First-principles data

MACE-MPA-0 (machine-learned potential) predicts that a substitutional copper impurity at the platinum site (12-fold site) in InPt$_5$Ge (space group P4/mmm, tetragonal) (sublattice concentration 1/20) has a substitution energy of 0.17 eV.

r²SCAN+rVV10 gives a substitutional zinc impurity at the copper site in CuLaCaSe$_2$Te (space group Cmcm, orthorhombic) (sublattice concentration 1/6) a substitution energy of 0.57 eV.

DFT-PBEsol predicts that a substitutional magnesium impurity at the indium site in Ga$_3$InP$_4$ (space group Amm2, orthorhombic) (sublattice concentration 1/4) has a substitution energy of 0.25 eV.

DFT-PBEsol predicts that a substitutional antimony impurity at the scandium site in scheelite-type VScO$_4$ (space group I4$_1$/a, tetragonal) (sublattice concentration 1/4) has a substitution energy of 6.27 eV.